DFT results

amorphous InGaZnO₄ generated with a cooling rate of 270 K/ps, O atom (bonded to 1 Ga and 2 Zn; 3.57 Å from the defect) at an O vacancy (charge 0; the missing O was bonded to 2 In and 1 Zn; nearest metals Zn at 1.7 Å, In at 1.9 Å, In at 2.4 Å, Zn at 2.9 Å and Zn at 3.1 Å) by LAK on r2SCAN geometries (remark: such values missed their lab check; a learned potential made the glass) -> ¹⁷O quadrupolar coupling constant C_Q 4.83 MHz
gas-phase reaction MoO2I2 + H2 → MoO2HI + HI by transition-state theory on ωB97M-V (remark: not checked against measurements) -> log10(k′/s⁻¹), with k′ the pseudo-first-order rate constant at 100 Pa co-reactant and 200 °C -11.8, log10(k′/s⁻¹), with k′ the pseudo-first-order rate constant at 100 Pa co-reactant and 300 °C -9.0, log10(k′/s⁻¹), with k′ the pseudo-first-order rate constant at 100 Pa co-reactant and 400 °C -7.0
In-As bond breaking by HF₂⁻(aq) in InAs modeled as an In(OH)₂(H₂O)-AsH₂ cluster, 3 further explicit waters, etchant at 1 mol/L, a path on which the metal first binds the new group by ωB97M-V/SMD//B3LYP-D4 (remark: this method missed its lab check; includes the metal's uptake of water; the metal may hold too few waters) -> electronic energy of the third intermediate relative to the separated reactants (with the bond whole and a new group other than water on the metal) -56.8 kJ/mol, Eel(TS4, In–As cleavage) − Eel(separated reactants) -36.8 kJ mol⁻¹, relative electronic energy of the product complex (separated reactants set to zero) -52.3 kJ mol⁻¹
a 4-atom Ru cluster on α-cristobalite SiO2(101) with 4.9 Si-CH3 per nm², lowest heaped or upright form by r2SCAN+rVV10 -> shortest Ru-Ru distance in the cluster 2.22 Å, shortest adsorbate–O(surface) distance 2.32 Å, total Bader charge of the cluster 0.08 e, total Hirshfeld spin moment of the cluster 0.1 Bohr magnetons, adhesion energy relative to the free cluster frozen in its supported geometry (positive = bound) 1.49 eV
Cl_Cu substitutional defect at the (112) symmetric [1-10]-tilt grain boundary in θ-CuAl₂, substituting on the most compressed Cu site, one solute atom per 0.83 nm² by DFT-r2SCAN (remark: not checked against measurements; the solute relaxes over 1 Å off that site) -> energy change on moving the solute from a substitutional site in bulk CuAl₂ to the segregation site -0.32 eV
vapor-phase conversion of SiCl(CH₃)₃ and Zn(C₂H₅)₂ into Si(CH₂CH₃)(CH₃)₃ and Zn(C₂H₅)Cl by exchange of ligands by transition-state theory with Eckart tunneling on PBE0-D3(BJ)//ωB97X-D3(BJ) (remark: not checked against measurements) -> log10 of the high-pressure-limit rate constant (cm³ molecule⁻¹ s⁻¹) at 100 °C -33.8, log10 of the high-pressure-limit rate constant (cm³ molecule⁻¹ s⁻¹) at 200 °C -30.1, log10 of the high-pressure-limit rate constant (cm³ molecule⁻¹ s⁻¹) at 300 °C -27.6, log10 of the high-pressure-limit rate constant (cm³ molecule⁻¹ s⁻¹) at 400 °C -25.8
amorphous Si2N2O with 1.7 NH2, 3.4 OH and 3.4 NH per nm², reaction O-H* + MoOCl4 → O-MoCl4(OH)*, 1.18 nm² cell, gas at 10 Pa by transition-state theory on optB88-vdW//r2SCAN+rVV10 (remark: r2SCAN+rVV10 missed its lab check on sticking probabilities; a higher saddle may lie on the way; its edge-sharing tetrahedra may be unusually reactive; one patch of a glass that a learned potential made; the product can fall back, so it assumes a further step that takes 1 s; the product is barely a minimum; the slab has a lower form; with estimated vibrations) -> base-10 logarithm of the per-site net rate in s⁻¹ at 150 °C, assuming no competing reactions -8.8, base-10 logarithm of the per-site net rate in s⁻¹ at 250 °C, assuming no competing reactions -9.7, base-10 logarithm of the per-site net rate in s⁻¹ at 350 °C, assuming no competing reactions -10.5, base-10 logarithm of the per-site net rate in s⁻¹ at 450 °C, assuming no competing reactions -11.0
AlN:Lu (16.7 cat%), layered hexagonal structure with the layers fixed flat, clamped to the wurtzite phase's (0001) plane at +3% biaxial strain, one quasi-random Al40Lu8N48 cell by DFT-r2SCAN (remark: the same calculation in HSE06 missed its lab check) -> calculated band gap (counting any defect levels) 2.67 eV
Nb in Im-3m, #229, freestanding NW (wire axis ∥ [111], D = 0.99 nm), 12 atoms per repeat, 300 K, current along the wire by RPBE on rescaled r2SCAN geometries (remark: not checked against measurements; the relaxation wasn't fully converged; functionals differ widely on its moments) -> ballistic-limit conductance (chemical potential shift Δμ = -0.2 eV) 8.48 G₀, ballistic-limit conductance (chemical potential shift Δμ = -0.1 eV) 12.0 G₀, ballistic-limit conductance (chemical potential shift Δμ = +0.1 eV) 9.83 G₀, ballistic-limit conductance (chemical potential shift Δμ = +0.2 eV) 10.9 G₀
adsorbed BF₃ on Rh(111) by rev-vdW-DF2 -> F–B bond length in the adsorbate 1.32 Å
the reaction C2H5* → CH3* + CH2* on Ni/Si-terminated NiSi(010) (axes b < a < c) by harmonic transition-state theory on RPBE//rev-vdW-DF2 -> log₁₀ of the forward rate constant kf (s⁻¹) at 200 °C -10.5, log₁₀ of the forward rate constant kf (s⁻¹) at 300 °C -6.5, log₁₀ of the forward rate constant kf (s⁻¹) at 400 °C -3.6, base-10 logarithm of the per-site reverse rate constant in s⁻¹ at 300 °C and unit coverages -9.2
Cl on an outer site of N in free-standing monolayer MoSi2N4 by r2SCAN+rVV10 (remark: not checked against measurements) -> formation energy when neutral (from Cl2 gas and N2 gas) 3.69 eV